{"formula": "amorphous In-Ga oxide (In:Ga = 3:1)", "case": "O atom (of a hydroxyl; neighbours In at 2.24 Å (which has 6 O), In at 2.28 Å (5 O), In at 2.33 Å (6 O); H at 1.004 Å; 1.0 Å from the defect) at interstitial H (charge +1; as a hydroxyl; nearest metals In at 2.6 Å, In at 2.6 Å, In at 2.6 Å, In at 2.8 Å and In at 3.2 Å), 1 eV broadening, energy scale calibrated to ZnO's measured peak", "xc": "LAK with a full core hole on r²SCAN geometries", "remark": "not checked against measurements; a learned potential made the glass; includes a lasting rearrangement of the glass", "cross section at the 1st of 2 maxima in the O K-edge NEXAFS spectrum [Mb]": 0.70, "oxygen K-edge photoabsorption cross section at peak 2 of 2 [Mb]": 1.42}
{"formula": "a single B adatom on bare GaN(10-10)", "xc": "rev-vdW-DF2", "remark": "the same calculation in r2SCAN+rVV10 missed its lab check on barriers; the adatom is metastable, as it's lower once it enters or rearranges the surface; it may sink or react before it hops", "lowest hopping diffusion barrier [eV]": 1.187, "second-lowest directional hopping barrier for surface diffusion [eV]": 3.475}
{"formula": "N_O near the a-Al2O3/a-InGaZn4O7 interface", "case": "mixed Ga/In/Zn coordination (1/1/2), 6.4 Å inside a-InGaZn4O7 from interface 1", "xc": "HSE06", "remark": "one site in one model; a metastable level; includes a wider rearrangement of the stack; not converged with the cell's size; this method missed its lab check", "Fermi level above the amorphous Al2O3 VBM at which charge states +3 and +2 have equal formation energy [eV]": 0.88, "CTL (+3/+2) depth below the a-Al2O3 CBM [eV]": 4.56}
{"formula": "monoclinic hafnia", "case": "complex of a Sc substitutional on Hf and the H interstitial (Sc_Hf–H_i), charge +1, spin 1/2, about C1 symmetry, nucleus: Sc with 7 O at 2.10 to 2.27 Å and 1 H at 2.27 Å, part of the defect, 2.27 Å from the atom with the most spin", "xc": "r²SCAN on HSE06 geometries", "remark": "transition-metal guests' couplings missed their lab check", "a_iso(⁴⁵Sc) [MHz]": -11.1, "b(⁴⁵Sc) (where A∥ = a + 2b) [MHz]": -0.19}
{"formula": "otherwise clean GaAs(001)-c(4×4)α", "case": "reaction PH3(g) + Cl* → PH2* + HCl(g) (exchange with a surface group; the molecule's H atom bonds to the surface group's Cl atom, and the rest of the molecule stays on the surface) at a surface Ga atom, adjacent As capped with H, central dimer of the block, 1.28 nm² supercell", "xc": "HSE06-D3(BJ)//r²SCAN+rVV10", "remark": "not checked against measurements", "pre-reaction adsorption energy, negative when bound [eV]": -0.94, "reaction energy after desorption of the gaseous product, relative to the separated reactants [eV]": 0.56, "reaction energy from separated reactants to adsorbed products, before desorption [eV]": 0.67}
{"formula": "the aqueous equilibrium [Pb(C2O4)(H2O)2] + C2O4²⁻ ⇌ [Pb(C2O4)2]²⁻ + 2 H2O", "case": "ligand, in any protonation state: oxalate", "xc": "ωB97M-V/SMD//B3LYP-D4 with no outer waters", "remark": "this method missed its lab check; the method's mean absolute error on like measurements is 9.3 log units", "log10 of the complex formation constant at 25 °C": 8.4, "standard Gibbs free energy change for the reaction at 25 °C [kJ mol⁻¹]": -48.2}
{"formula": "adsorbate-free Ir (111) facet", "case": "C atom (in C8H20N2Si; bonded to 3 H and C; one of 6 alike) of reacted SiH2(NHtBu)2 (split into C8H20N2Si (on Ir) and 2 × H (on Ir)), adsorption density 0.63 nm⁻²", "xc": "r²SCAN on r²SCAN+rVV10 geometries", "remark": "other products may be lower; the hole is probably overscreened in this small cell; a charge-transfer final state, so the main line may lie higher", "Q_Bader of C (final state, incl. core-hole charge) [e]": -1.09, "Bader electron gain ΔN of the adsorbate in response to core ionization (overestimates the transferred charge)": 0.44}
{"formula": "non-crystalline In–Ga–Zn oxide with [In]:[Ga]:[Zn] = 2:3:1", "case": "O atom (bonded to 2 In and 1 Ga; 3.81 Å from the defect) at an O vacancy holding one H (charge -1; as H on metal; the missing O was bonded to 1 In and 2 Ga; nearest metals Ga at 1.7 Å, In at 1.8 Å, Ga at 2.1 Å, Ga at 3.0 Å and Ga at 3.5 Å)", "xc": "LAK on r²SCAN geometries", "remark": "such values missed their lab check; a learned potential made the glass; the structure isn't a minimum in HSE06; metals trap two of the electrons, and in HSE06 such forms are almost never as stable as charge +1; includes a lasting rearrangement of the glass", "¹⁷O C_Q [MHz]": 4.52}
{"formula": "α-cristobalite SiO2(101) at a hydroxyl coverage of 4.9 nm⁻² (one OH per silanol Si)", "case": "reaction O-H* + SiCl4 + NH3 → O-SiCl3* + NH3·HCl (first ligand exchange), simulation cell of area 1.63 nm²", "xc": "rev-vdW-DF2//r²SCAN+rVV10", "remark": "not checked against measurements", "ΔE_coads, both molecules before reaction, negative if bound [eV]": -1.15, "reaction energy from isolated reactants to adsorbed products (before desorption) [eV]": -2.01}
{"formula": "amorphous Al2O3 with 7.2 OH groups/nm²", "case": "C atom (in a molecule with no bond to the surface; bonded to 3 H and C; one of 4 alike) of intact adsorbed SiH3(NiPr2), adsorption density 0.90 nm⁻²", "xc": "HSE06 ΔSCF on r²SCAN+rVV10 geometries", "remark": "not checked against measurements; one small patch, and a learned potential made the glass; the surface is metastable, as it has a lower form", "C 1s binding energy shift relative to C bonded to 3 H and C in gas-phase SiH3(NiPr2) [eV]": -0.20}
{"formula": "CdTe", "sg": "F-43m", "case": "interstitial Cu at the Cd core of the 30° Shockley partial, Burgers vector 1/6⟨112⟩, line along ⟨110⟩, glide plane (111), core structure: glide set, unreconstructed, one defect per 18.5 Å of line", "xc": "HSE06 on r²SCAN geometries", "remark": "not checked against measurements", "thermodynamically stable defect charge state at the core, midgap Fermi level [e]": 1, "most stable charge state in the bulk with the Fermi level at mid-gap [e]": 1}
{"formula": "bare cubic TaN(100), distorted", "case": "surface Ta atom (bonded to 5 N, and to N of the adsorbate; 0.5 Å below the adsorbate-free surface's top heavy atom; one of 2 alike) beside intact adsorbed Sn(NMe2)4, coverage 0.65 per nm²", "xc": "r²SCAN ΔSCF on r²SCAN+rVV10 geometries", "remark": "its lab check passed, but had no case like this; the thin slab distorts; the surface is metastable, as it has a lower form; the slab is probably too thin, so it may be 0.4 eV off; at best metastable, as a reacted form is lower", "Ta 4f7/2 CLS relative to the substrate component [eV]": -0.12, "initial-state part of BE(Ta 4f7/2) − BE(substrate Ta 4f7/2) [eV]": -0.24, "relaxation contribution to the Ta 4f7/2 chemical shift with respect to the substrate peak [eV]": 0.12}
{"formula": "zinc-blende ZnTe", "case": "complex of an Al substitutional on Zn and a P substitutional on Te (Al_Zn–P_Te), most favourable atomic arrangement for each defect charge", "xc": "DD-r²SCAN", "remark": "not checked against measurements", "lowest principal value of the force dipole tensor at defect charge q = 0 (positive when it dilates the crystal) [eV]": -6.1, "intermediate principal elastic dipole component, charge 0 (sign convention: positive = expansive) [eV]": -5.5, "largest principal value of the elastic dipole tensor in charge state 0 (positive for lattice expansion) [eV]": -5.5}
{"formula": "polar Pca2₁ phase of HfO2 with 6.25 cat.% Ca and compensating vacancies on 3.12% of O sites", "case": "biaxially strained (-2%) (001) film, single Hf30Ca2O62 SQS, coherent polarization reversal by exchange of the polar and nonpolar spacer layers", "xc": "r²SCAN", "remark": "the same calculation in r2SCAN+rVV10 missed its lab check; real films switch at far lower fields", "Ec (intrinsic, max. path slope, forward) [MV/cm]": 12.1, "backward-switching intrinsic Ec, from the steepest gradient of the energy–polarization path [MV/cm]": 6.0}
{"formula": "Ag segregated to the (21-31) twin boundary in hexagonal close-packed Ru", "case": "Ru-site substitution, solute areal density 3.21 nm⁻²", "xc": "r²SCAN + Landauer transport", "remark": "this method missed its lab check on pure metals' clean boundaries; may not be converged", "solute-induced increase in specific grain boundary resistance [fΩ m²]": 0.078, "resistance-area product [fΩ m²]": 0.845, "average reflection probability R [%]": 56.1, "Landauer conductance per unit cross-sectional area [×10¹⁵ S/m²]": 0.6643}
{"formula": "SiH3Cl* → SiH2Cl* + H* over Si-terminated TaSi2(10-12) in the presence of 3.9 N(CH3)2 per nm²", "case": "A = 1.53 nm²", "xc": "rev-vdW-DF2", "remark": "the saddle has no imaginary mode on a rigid slab; the layer rearranges into a higher form than its reference, and a lower one may exist", "dTS(Si-H), breaking bond [Å]": 2.37, "net charge on the adsorbate at the saddle point (Bader partitioning) [e]": -0.93, "ΔZPE‡ (forward) [eV]": -0.08}
{"formula": "F_O defect in melt-quenched amorphous InGaZnO4 (quench rate: 3 K/ps)", "case": "O site coordinated by one Ga (1.90 Å), two Zn (1.92, 2.01 Å) and one In (2.30 Å) in the pristine host, Fermi level at CBM, relative to ½F2 and ½O2", "xc": "r²SCAN", "remark": "a learned potential made the glass; not checked against measurements; one site in one model; includes a lasting rearrangement of the glass", "E_f (q = +1) [eV]": -0.86}
{"formula": "4H-silicon carbide", "case": "complex of a Be substitutional on Si and a vanadium substitutional on Si, most favourable atomic arrangement for each defect charge", "xc": "r²SCAN", "remark": "not checked against measurements", "lowest eigenvalue of the elastic dipole tensor in charge state -2, with the Fermi level at the VBM (positive for lattice expansion) [eV]": 1.8, "intermediate principal value of the elastic dipole tensor (positive = expansive) for charge state -2, Fermi level at the VBM [eV]": 4.3, "largest elastic dipole eigenvalue at charge -2, Fermi energy at the valence-band maximum (positive if the lattice expands) [eV]": 6.3}
{"formula": "amorphous indium zinc oxide with an atomic In:Zn ratio of 2:1", "case": "O atom (bonded to 2 In and 2 Zn; 3.54 Å from the defect) (the lower in coupling of 2 such) at an O vacancy holding two H (charge +2; as one H on metal and a hydroxyl; the missing O was bonded to 4 In; nearest metals In at 2.1 Å, In at 2.3 Å, In at 2.3 Å, In at 2.7 Å and Zn at 3.7 Å)", "xc": "r²SCAN", "remark": "such values missed their lab check; a learned potential made the glass", "¹⁷O C_Q [MHz]": -2.07, "asymmetry parameter η of the electric field gradient tensor": 0.61}
{"formula": "slab model of the tetragonal Hf0.5Zr0.5O2 (001) surface (P42/nmc, free-standing, 6 cation layers)", "case": "hkl relative to a 3.6 Å × 3.6 Å × 5.2 Å cell, alternating Hf and Zr cation planes, each surface covered with 2 NH3 per 26 Å² cell", "xc": "r²SCAN on r²SCAN+rVV10 geometries", "remark": "not checked against measurements; the bare film is only metastable; it may have no barrier to the lower form; only metastable", "[E(slab + n NH3) − E(bare slab) − n E(NH3)]/n [eV]": -0.717}
{"formula": "non-crystalline In–Ga–Zn oxide with [In]:[Ga]:[Zn] = 2:2:1", "case": "mean spectrum of 8 random O atoms, defect-free, melt-quenched sample 8, broadened by 1 eV, energy scale aligned to the experimental peak of ZnO", "xc": "r²SCAN with a full core hole", "remark": "not checked against measurements; a learned potential made the glass", "cross section at the 1st of 2 maxima in the O K-edge NEXAFS spectrum [Mb]": 0.92, "oxygen K-edge photoabsorption cross section at peak 2 of 2 [Mb]": 0.91}
{"formula": "cubic diamond (carbon)", "case": "substitutional Pd atom (Pd_C), charge -1, spin 3/2, about Td symmetry, nucleus: C with 4 C at 1.49 to 1.56 Å, 2.58 Å from the atom with the most spin, mean of 12 alike", "xc": "HSE06", "¹³C Fermi contact term a [MHz]": -3.41, "¹³C anisotropic hyperfine parameter b (A∥ = a + 2b) [MHz]": 0.50, "spin density integrated over the atom's Voronoi cell [electrons]": 0.010, "atomic s spin population ρs (PAW sphere) [electrons]": -0.002, "atomic p spin population ρp (PAW sphere) [electrons]": -0.009}
{"formula": "the gas-phase dissociative ionization e⁻ + YCl3(SMe2) → YCl3 + Me2S⁺ + 2 e⁻", "xc": "CCSD(T)//ωB97X-D3(BJ)", "remark": "not checked against measurements", "thermochemical threshold at 0 K [eV]": 9.94}
{"formula": "reaction Mo(PhEt)2* → Mo(cyclo[C(CHCH3)CHCHCHCHCH])(PhEt)* + H* on Mo(321) precovered with 7.8 O per nm²", "case": "1.67 nm² cell, PhEt: ethylbenzene", "xc": "harmonic transition-state theory on r²SCAN+rVV10//rev-vdW-DF2", "remark": "the same calculation in rev-vdW-DF2 missed its lab check on clean surfaces' barriers; a pose with a barely broken bond is lower; an adsorbate's ring lies on the surface, and has nearly left its metal; an adsorbed state may be short-lived; may be too fast, as any rise to the separated fragments isn't counted", "base-10 logarithm of the forward reaction rate constant in s⁻¹ at 200 °C": 7.9, "base-10 logarithm of the forward reaction rate constant in s⁻¹ at 300 °C": 8.7, "base-10 logarithm of the forward reaction rate constant in s⁻¹ at 400 °C": 9.2}